| Crystal | Space group | Method | Formation energy [eV/atom] |
|---|---|---|---|
| AlPbRe | P4/nmm, no. 129 | r²SCAN | 0.20 |
| Sr4As2HBr | R-3m | PET-OMAD-S (machine-learned potential) | -1.23 |
| InS3Sb | R3c, no. 161 | r²SCAN | -0.50 |
| GePtSrZn2 | I4mm, no. 107 | GGA-PBEsol | -0.56 |